Calculated properties

r2SCAN+rVV10 run on bare TiN(100) slab, reaction [C8H17S]* + Ru(tmm)(CO)3 → [C8H17S]Ru(tmm)(CO)2* + CO (Ru(tmm)(CO)3 = tricarbonyl(trimethylenemethane)ruthenium) at a full inhibitor layer of 1-octanethiol (bound by OctSH → C8H17S* + ½ H2; 5.6 per nm²), 1.78 nm² surface unit cell (remark: not checked against measurements; a structure isn't fully relaxed; from a constrained structure, not a true saddle) finished: transition-state energy (relative to the separated reactants) = 11.51 eV, activation barrier (from the adsorbed state) = 11.82 eV
transition-state theory on optB88-vdW//r2SCAN+rVV10 run on a-HfO₂ (6.7 OH/nm²), reaction O-H* + HfCl4 → O-HfCl3* + HCl at a full inhibitor layer of CF3C2H4SH (bound by CF3C2H4SH + OH* → C3H4SF3* + H2O; 3.3 per nm²), less one molecule per cell,, 1.19 nm² slab cell, gas phase at 10 Pa (remark: not checked against measurements; one patch of a glass that a learned potential made; with estimated vibrations) finished: log10 of the net rate per site in s⁻¹, ignoring competing reactions (150 °C) = 3.6, log10 of the net rate per site in s⁻¹, ignoring competing reactions (250 °C) = 4.1, log10 of the net rate per site in s⁻¹, ignoring competing reactions (350 °C) = 4.1
HSE06-D3(BJ)//r2SCAN+rVV10 run on alpha-cristobalite SiO₂(101) with 4.9 surface hydroxyls per nm² present as single silanols, reaction O-H* + HfCp(NMe2)3 → O-Hf(C5H5)(NMe2)2* + HNMe2 (HfCp(NMe2)3 = (cyclopentadienyl)tris(dimethylamido)hafnium), 1.63 nm² surface unit cell (remark: r2SCAN+rVV10 missed its lab check on barriers; a lower path may exist) finished: activation barrier (from the adsorbed state) = 0.11 eV, transition-state energy (relative to the separated reactants) = -1.07 eV
transition-state theory on r2SCAN+rVV10 run on clean (110) facet of W, MoO2Br2 adsorbed on a full inhibitor layer of butanethiol (bound by BuSH → C4H9S* + ½ H2; 6.1 per nm²), 1.48 nm² surface unit cell (remark: not checked against measurements; the adsorbed precursor is ionized, so this holds only at about one per cell; with estimated vibrations) finished: Arrhenius activation energy of molecular desorption (400 °C) = 0.65 eV, log10 of the prefactor of molecular desorption in s⁻¹ (400 °C) = 17.0, log10 of the rate constant of molecular desorption in s⁻¹ (250 °C) = 10.7, log10 of the rate constant of molecular desorption in s⁻¹ (400 °C) = 12.1, log10 of the rate constant of molecular desorption in s⁻¹ (550 °C) = 13.0
transition-state theory on optB88-vdW//r2SCAN+rVV10 run on clean (0001) facet of Ru, tricarbonyl(trimethylenemethane)ruthenium adsorbed on a full inhibitor layer of FC6H4NH2 (bound by FC6H4NH2 → C6H5NF* + ½ H2; 2.5 per nm²), 1.57 nm² slab cell, gas phase at 10 Pa (remark: not checked against measurements; with estimated vibrations) finished: log10 of the equilibrium fractional coverage by the intact molecule, ignoring reactions (250 °C) = -6.8
transition-state theory on optB88-vdW//r2SCAN+rVV10 run on clean (111) facet of Cu, reaction Ru(tmm)(CO)3 → Ru(CO)3* + tmm* (Ru(tmm)(CO)3 = tricarbonyl(trimethylenemethane)ruthenium) at a full inhibitor layer of benzenethiol (bound by PhSH → C6H5S* + ½ H2; 5.4 per nm²), less one molecule per cell,, 1.48 nm² slab cell, gas phase at 10 Pa (remark: not checked against measurements; a lower path may exist; from a constrained structure, not a true saddle; includes a rearrangement of the surface; the inhibitors move aside, over an unknown barrier; the top may be a constrained point on the way into the layer; with estimated vibrations) finished: log10 of the rate constant of the reaction from the adsorbed state in s⁻¹ (250 °C) = -30.0, log10 of the reaction probability per collision (250 °C) = -43.3